Simulation summary

Compound & Space group & Method & Result \\
\hline
Sc$_{3}$TeSe$_{2}$ & #71 & r2SCAN & DOS at E$_{F}$ with SOC 0.64 per eV per atom \\
beta-trizinc diphosphate & #14 & r2SCAN & C$_{11}$ 124 GPa; C$_{12}$ 78.5 GPa; C$_{13}$ 54.2 GPa; C$_{22}$ 170 GPa; C$_{23}$ 87.7 GPa; C$_{33}$ 108 GPa \\
Zr3Co2Pd & P4/mmm & r2SCAN + SOC & orbital moment of Co for c-axis magnetisation 0.053 Bohr magnetons; orbital contribution to the Co magnetic moment with spins oriented along the a axis 0.053 Bohr magnetons \\
NiP$_{2}$TeO$_{8}$ & #11 & r2SCAN+U & hole mass 8° off [101] 3.6 m₀; hole effective mass along the b axis 8.7 m₀; hole effective mass at 26° from the a axis 20 m₀ \\
Hf$_{2}$AgZn$_{16}$ & #160 & r2SCAN & C$_{abs}$/V of a small sphere in water (400–700 nm) 9.7 μm²/μm³; C$_{abs}$/V of a small sphere in water (700–1350 nm) 4.9 μm²/μm³ \\
RbTlHgCl$_{6}$ & #149 & r2SCAN+rVV10 & VB1–VB2 splitting 0.00 eV \\
Rb$_{2}$YbMgBi$_{2}$ & #115 & r2SCAN+rVV10 & main component V$_{zz}$ of the EFG tensor at Rb -1.01 ×10²¹ V/m²; (V$_{xx}$ − V$_{yy}$)/V$_{zz}$ at the Rb site 0.37; Rb NQCC (absolute value) 3.25 MHz; highest pure quadrupole resonance frequency of rubidium 1.66 MHz; main component V$_{zz}$ of the EFG tensor at Mg 0.75 ×10²¹ V/m²; (V$_{xx}$ − V$_{yy}$)/V$_{zz}$ at the Mg site 0.00 \\
Zr$_{3}$GeTe$_{3}$ & #214 & r2SCAN+rVV10 & E$_{form}$ -1.05 eV/atom \\
C$_{6}$H$_{10}$Cl$_{2}$N$_{2}$O & #2 & r2SCAN + SOC & spin-splitting energy ΔE (VB) 0.00 meV; coefficient α of the SOC-induced valence-band spin splitting 0.00 eV Å; energy separation of the spin-split conduction bands 0.00 meV; spin-splitting coefficient α$_{CB}$ 0.00 eV Å \\
ScRu$_{4}$Sn$_{3}$ & #139 & r2SCAN & ε″ (interband, 3 eV) 13; ε″ (interband, 5 eV) 11 \\
HoPd2Ge & Pnma & r2SCAN & C$_{11}$ 179 GPa; C$_{12}$ 106 GPa; C$_{13}$ 105 GPa; C$_{22}$ 222 GPa; C$_{23}$ 93.4 GPa; C$_{33}$ 174 GPa \\
Ba$_{4}$Rh$_{2}$CuZn & #187 & r2SCAN+rVV10 & ⟨q$_{Bader}$⟩(Ba) 0.80 e; ⟨q$_{Bader}$⟩(Rh) -1.24 e; ⟨q$_{Bader}$⟩(Cu) -0.46 e; ⟨q$_{Bader}$⟩(Zn) -0.25 e \\
Pt$_{3}$CuZn$_{6}$ & #11 & r2SCAN & Cu–Zn nearest-neighbor distance 2.55 Å; Pt–Zn nearest-neighbor distance 2.57 Å \\
ScZrFe & #12 & r2SCAN & maximum spin moment within an atomic sphere 2.20 Bohr magnetons \\
UOs$_{3}$ & #221 & r2SCAN & E$_{form}$ -0.17 eV/atom \\
C$_{19}$H$_{14}$Cl$_{2}$N$_{2}$O & #2 & r2SCAN+rVV10 & 2p orbital population per C atom (occupied states) 2.7; band center ε_2p − E$_{VBM}$ of occupied C states -5.39 eV; 1s orbital population per H atom (occupied states) 0.6; band center ε_1s − E$_{VBM}$ of occupied H states -6.57 eV; 2p orbital population per O atom (occupied states) 4.6; band center ε_2p − E$_{VBM}$ of occupied O states -5.46 eV \\
Sc$_{2}$SbN & #129 & r2SCAN & 3d orbital population per Sc atom (occupied states) 1.6; mean energy of the filled scandium 3d states measured from the Fermi level -3.11 eV; 5s orbital population per Sb atom (occupied states) 1.6; mean energy of the filled antimony 5s states measured from the Fermi level -9.49 eV; 5p orbital population per Sb atom (occupied states) 4.0; mean energy of the filled antimony 5p states measured from the Fermi level -2.57 eV \\
LiSrPuSe$_{3}$ & #11 & r2SCAN+rVV10 & magnetic moment per atom 0.83 μB/atom \\
Nb$_{6}$VRu & #139 & r2SCAN & ⟨q$_{Bader}$⟩(Nb) 0.20 e; ⟨q$_{Bader}$⟩(V) 0.35 e; ⟨q$_{Bader}$⟩(Ru) -1.55 e \\
La$_{3}$Mg$_{2}$Zn$_{9}$ & #71 & r2SCAN & ε″ (interband, 0.5 eV) 94; ε″ (interband, 0.75 eV) 52; ε″ (interband, 1 eV) 43; ε″ (interband, 1.25 eV) 35; ε″ (interband, 1.5 eV) 30; ε″ (interband, 2 eV) 23 \\
Ca$_{2}$MnVO$_{6}$ & #11 & r2SCAN+U & main component V$_{zz}$ of the EFG tensor at Mn -2.67 ×10²¹ V/m²; (V$_{xx}$ − V$_{yy}$)/V$_{zz}$ at the Mn site 0.15; Mn NQCC (absolute value) 21.3 MHz; highest pure quadrupole resonance frequency of manganese 6.36 MHz; main component V$_{zz}$ of the EFG tensor at V -6.06 ×10²¹ V/m²; (V$_{xx}$ − V$_{yy}$)/V$_{zz}$ at the V site 0.29 \\
CuVO(SeO$_{3}$)$_{2}$ & #14 & r2SCAN+rVV10 & main component V$_{zz}$ of the EFG tensor at Cu -13.5 ×10²¹ V/m²; (V$_{xx}$ − V$_{yy}$)/V$_{zz}$ at the Cu site 0.19; Cu NQCC (absolute value) 72.0 MHz; highest pure quadrupole resonance frequency of copper 36.2 MHz; main component V$_{zz}$ of the EFG tensor at V 2.42 ×10²¹ V/m²; (V$_{xx}$ − V$_{yy}$)/V$_{zz}$ at the V site 0.20 \\
GdVO$_{4}$ (gadolinium orthovanadate) & #125 & r2SCAN & ratio of bulk to shear moduli (K/G) 2.36; v$_{l}$ 6.10 km/s; transverse sound velocity 3.18 km/s; average sound velocity 3.56 km/s; Debye temperature 461 K; minimum lattice thermal conductivity 1.3 W/(m K) \\
YSc2GeC & P4/mmm & r2SCAN & ⟨q$_{Bader}$⟩(Y) 1.61 e; ⟨q$_{Bader}$⟩(Sc) 1.52 e; ⟨q$_{Bader}$⟩(Ge) -2.25 e; ⟨q$_{Bader}$⟩(C) -2.39 e \\